With r²SCAN ΔSCF on r²SCAN+rVV10 geometries, we obtain for a surface Hf atom (bonded to 4 O and 2 F, and to F of the adsorbate; 1.1 Å below the adsorbate-free surface's top heavy atom; one of 2 alike) beside reacted SiF4 (split into F3Si (on Hf and O) and F (on Hf)) on fluorinated monoclinic HfO2(001), with 7.6 bridging F per nm² (coverage 0.95 per nm²) (remark: its lab check passed, but had no case like this; one of several forms of this termination; the surface is metastable, as it has a lower form; other products may be lower; less sure for a transition metal in a compound) a Hf 4f7/2 relative binding energy (substrate line set to zero) of 0.26 eV, a Hf 4f7/2 core-level shift excluding final-state screening, relative to the same line of the substrate of -0.09 eV and a final-state term of ΔEB(Hf 4f7/2) relative to the substrate peak of 0.35 eV.